When the band of the scissor of NH2 bonded to two Mo (2 modes per cell) at the reacting site after the step N2H4 → NH2* + NH2* (N2H4 dissociates at its N-N bond) on bare Mo(110) (1.1 nm² cell) is calculated with r²SCAN+rVV10 (remark: not checked against measurements; the product may have lower forms), the I_IR per cell (E ⊥ surface) is 54 km/mol. When MoF5* + SiI3* → MoF4* + SiFI3* on Mo5Si3(110) (Si termination) is calculated with r²SCAN+rVV10//rev-vdW-DF2 (remark: the same calculation in rev-vdW-DF2 missed its lab check), the activation barrier from reactants adsorbed at infinite separation is 1.17 eV. When a free-standing (101) film of 5 cation layers cut from tetragonal (P42/nmc) Hf0.5Zr0.5O2 (indexed on a 3.6 × 3.6 × 5.2 Å cell, Hf and Zr in alternate planes, with 6 H2O taken up on each face per 45 Å² cell) is calculated with r²SCAN+rVV10 (remark: this method missed its lab check; the bare film is only metastable), the average adsorption energy E_ads per H2O molecule, referenced to the clean slab (negative if favourable) is -1.113 eV. We ran LC-ωPBE-D3(BJ)/SMD//B3LYP-D4 on the cleavage of the Ti–O bond by H3PO4 in water for the TiF3-OTi(OH)3 cluster model of TiO2 (3 further explicit waters, etchant at 1 mol/L, an alternative to the lowest path found, a path on which the metal first binds the new group) (remark: this method missed its lab check; the metal has fewer neighbors than in many solids, so may react far more easily than its film; the metal may hold too few waters; ωB97M-V's barriers on metals are below measured ones; forms with a further bridge, which can be much lower, were left out) and found that its Gibbs energy of activation at 25 °C taken as the largest increase from the reactants or any preceding minimum is 50.8 kJ mol⁻¹. We ran r²SCAN on HSE06 geometries on a Pd-on-Si substitution in β-Si3N4 (charge -1, spin 3/2, about Cs symmetry, nucleus: Si with 4 N at 1.68 to 1.75 Å, 2.96 Å from the atom with the most spin) (remark: the ground state is unsure) and found that its N↑ − N↓ in the atom's Voronoi cell is 0.011 electrons. We ran r²SCAN on r²SCAN+rVV10 geometries on the reaction Nb-O + HF → Nb-F + H-O of one molecule with one Nb-O bond in a-Nb2O5 (mean over 3 typical bonds) (remark: barely checked against measurements; a learned potential made the glass; probably about 0.2 eV too low, to judge by coupled cluster on molecules; the search is unsure in glasses with a metal; many such bonds gave no path; at some sites the attacked bond doesn't fully break; at some sites a higher saddle may lie on the way) and found that its transition state energy E_TS (referenced to the free gas and pristine glass) is 0.42 eV. When diffusion of interstitial Cd in TiSi2 in Cmcm (axes a < c < b) is calculated with optB86b-vdW on r²SCAN geometries (remark: not checked against measurements), the diffusion barrier along [100] is 1.31 eV, the migration barrier within the (010) plane is 1.45 eV, the upper bound on the migration barrier for three-dimensional diffusion is 1.80 eV, the dissolution energy of Cd at the rate-limiting saddle point (reference: bulk cadmium) is 6.85 eV, the energy cost of the true interstitial over the most stable form, where it replaces a host atom on its site is 0.91 eV and the migration barrier for purely interstitial diffusion, without occupying a host lattice site is 1.50 eV. When a free-standing (10-10) film of 4 cation layers cut from hexagonal (P-3m1) La2O3 (indexed on a 3.9 × 3.9 × 6.1 Å cell, 2×1 cell, with 5 H2O taken up on each face per 48 Å² cell) is calculated with r²SCAN on r²SCAN+rVV10 geometries (remark: the same calculation in r2SCAN+rVV10 missed its lab check; the bare film is only metastable), the average adsorption energy E_ads per H2O molecule, referenced to the clean slab (negative if favourable) is -1.510 eV. We ran HSE06 on r²SCAN geometries on Se-doped 4H-SiC (P6₃mc, 1.56% of Si sites substituted, 7.6×10²⁰ cm⁻³) (periodic array of neutral dopants, site beside 4 C (quasi-cubic), at the undoped r2SCAN lattice, site symmetry 3m, no spin-orbit coupling) (remark: not checked against measurements; another form is close in energy, and other methods may prefer it; one dopant per cell can't show mixed charge states) and found that its number of free carriers per dopant atom in the host bands is 0.00. When the transition state of the gas-phase ligand exchange WF6 + GeH4 → WHF5 + GeH3F (singlet path) is calculated with ωB97X-D3(BJ), the magnitude of the imaginary vibrational frequency is 297 cm^-1, the internuclear distance R(W–Ge) of the additional bond between the two reactant fragments is 3.14 Å, the order of the additional tungsten-germanium bond between the two reacting species from Mayer analysis is 0.16 and the Hirshfeld charge of the first reactant fragment is -0.21 e. We ran r²SCAN on oxygen vacancy with incorporated nitrogen near the interface between amorphous ZrO2 and the amorphous SiO2 beneath it (1.2 Å into the amorphous ZrO2 from interface 1) (remark: one site in one model; the defect moves or rebonds away from this site; a lower structure may be missing; includes a wider rearrangement of the stack; an unsure charge correction; not checked against measurements) and found that its nitrogen binding energy (positive when bound, relative to the free atom) for E_F at the top of the valence band of amorphous ZrO2 is 6.68 eV. We ran r²SCAN on Co diffusion along the [1-100] symmetric tilt boundary with a (11-23) boundary plane in hcp Ru (remark: this method missed its lab check) and found that its energy of substitutional Co above the most favourable Co configuration there is 0.00 eV, its E(Co_Ru + V_Ru pair) − E(most stable Co state there) is 1.50 eV and its energy of the Co interstitial/interstitialcy relative to the lowest-energy Co configuration there is 1.10 eV.